CsAuClF2 (C2/m) / HSEsol (remark: doubtful) / hole mass (harmonic mean over directions): 3.136 m_e
trigonal YAgSe$_2$ (P$\bar{3}$m1) / r²SCAN / hole mass (harmonic mean over directions): 0.347 m_e
orthorhombic In$_3$Al$_2$N$_2$P$_3$ (Imm2) / WC / hole mass (harmonic mean over directions): 0.162 m_e
rutile TiO$_2$ (P4$_2$/mnm) / GGA-PBEsol / hole mass (harmonic mean over directions): 2.915 m_e [lab value: TiO2 (anatase, I41/amd): hole mass = 0.8 m_e]
orthorhombic GaSBr (Pmn2$_1$) / r²SCAN+D3(BJ) (remark: doubtful) / hole mass (harmonic mean over directions): 1.218 m_e
tetragonal Ta$_2$RuPdSn$_2$ (I$\bar{4}$2d) / r²SCAN / hole mass (harmonic mean over directions): 1.401 m_e / shear modulus (Hill average): 70.65 GPa / Young's modulus (Hill average): 186.3 GPa / elastic constant C11: 252.2 GPa / elastic constant C12: 128.9 GPa / elastic constant C13: 129.8 GPa
FrTlCl3 (Fm-3m) / GGA-PBEsol / hole mass (harmonic mean over directions): 0.582 m_e / shear modulus (Hill average): 7.19 GPa / Young's modulus (Hill average): 19.31 GPa / elastic constant C11: 41.91 GPa / elastic constant C12: 9.69 GPa
HgSe (Pnma) / mBJ / hole mass (harmonic mean over directions): 0.731 m_e [lab value: HgSe (zinc blende, F-43m): hole mass = 0.78 m_e]
K3HSe2O8 (C2/m) / GGA-PBEsol (remark: doubtful) / hole mass (harmonic mean over directions): 3.441 m_e
monoclinic In$_4$Al$_2$AsSb$_5$ (C2) / r²SCAN / hole mass (harmonic mean over directions): 0.095 m_e
monoclinic ordered Al$_{0.75}$In$_{0.25}$Br$_3$ (C2) / rev-vdW-DF2 / hole mass (harmonic mean over directions): 1.356 m_e / energy of mixing from InBr3 and AlBr3 in the C2/m structure: 5.226 meV/atom
B4P3As (I-42m) / GLLB-SC / hole mass (harmonic mean over directions): 0.268 m_e
orthorhombic CaMgS$_2$ (Cmcm) / PBEsol+D3(BJ) / hole mass (harmonic mean over directions): 0.505 m_e
triclinic ordered Mg$_{0.5}$Zn$_{1.5}$GaPN$_4$ (P1) / GGA-PBEsol / hole mass (harmonic mean over directions): 1.029 m_e / shear modulus (Hill average): 97.75 GPa / Young's modulus (Hill average): 249.5 GPa / highest zone-centre vibration of the computed cell: 915.1 cm⁻¹ / energy of mixing from Mg2GaPN4 and Zn2GaPN4 in the Pmn21 structure: -2.249 meV/atom / Poisson's ratio (Hill average): 0.276
monoclinic MgAgInS$_3$ (Cm) / SCAN (remark: doubtful) / hole mass (harmonic mean over directions): 1.128 m_e
Sr2SnS3 (C2/c) / GGA-PBEsol (remark: doubtful) / hole mass (harmonic mean over directions): 0.476 m_e
monoclinic ordered Mg$_{0.5}$Cd$_{0.5}$S$_{0.5}$Se$_{0.5}$ (Pm) / GGA-PBEsol (remark: doubtful) / hole mass (harmonic mean over directions): 0.677 m_e
CsKRb2Ca4As4 (I4mm) / r²SCAN (remark: doubtful) / hole mass (harmonic mean over directions): 1.435 m_e
monoclinic KAs$_2$ (C2/m) / GGA-PBEsol / hole mass (harmonic mean over directions): 0.454 m_e / shear modulus (Hill average): 11.42 GPa / Young's modulus (Hill average): 29.49 GPa / Poisson's ratio (Hill average): 0.291 / longitudinal speed of sound in a polycrystal: 3.251 km/s
BaPbHfZrO6 (F-43m) / SCAN (remark: doubtful) / hole mass (harmonic mean over directions): 1.586 m_e
trigonal Cd$_6$Se$_5$Te (P31m) / r²SCAN / hole mass (harmonic mean over directions): 0.265 m_e
orthorhombic ordered Mg$_{0.5}$Hg$_{0.5}$S (Pmc2$_1$) / r²SCAN / hole mass (harmonic mean over directions): 0.567 m_e
orthorhombic BaPb$_4$Te$_4$S (Immm) / MS1 (remark: doubtful) / hole mass (harmonic mean over directions): 0.230 m_e
Pt2OCl2 (I41/amd) / HSE / hole mass (harmonic mean over directions): 1.498 m_e
tetragonal ordered Mg$_{0.2}$Cd$_{0.8}$S (I$\bar{4}$m2) / PBEsol+D3(BJ) / hole mass (harmonic mean over directions): 0.373 m_e
HfSnGe2O8 (Cmmm) / r²SCAN+rVV10 / hole mass (harmonic mean over directions): 1.541 m_e
orthorhombic Al$_7$BSb$_8$ (Imm2) / HSEsol / hole mass (harmonic mean over directions): 0.335 m_e
orthorhombic YNbN$_2$O (Pmc2$_1$) / r²SCAN / hole mass (harmonic mean over directions): 0.931 m_e / shear modulus (Hill average): 70.41 GPa / Young's modulus (Hill average): 186.7 GPa / Poisson's ratio (Hill average): 0.325 / longitudinal speed of sound in a polycrystal: 6.878 km/s / transverse speed of sound in a polycrystal: 3.499 km/s
orthorhombic ordered W$_{0.5}$Mo$_{0.5}$Se$_{0.5}$Te$_{1.5}$ (Pmn2$_1$), sheet, 1-layer-thick film / r²SCAN+rVV10 / hole mass (harmonic mean over directions): 0.539 m_e
CsKSr2STe2 (Cm) / HSE / hole mass (harmonic mean over directions): 0.506 m_e
orthorhombic ordered Cs$_{0.5}$K$_{0.5}$MgSb$_{0.5}$As$_{0.5}$ (Imm2) / HSE / hole mass (harmonic mean over directions): 0.547 m_e / shear modulus (Hill average): 12.58 GPa / Young's modulus (Hill average): 30.57 GPa / energy of mixing from CsKMg2Sb2 and CsKMg2As2 in the P4mm structure: 8.321 meV/atom / Poisson's ratio (Hill average): 0.215 / longitudinal speed of sound in a polycrystal: 3.132 km/s
monoclinic Ga$_6$Te$_5$Se (Cm) / r²SCAN+D4 / hole mass (harmonic mean over directions): 0.393 m_e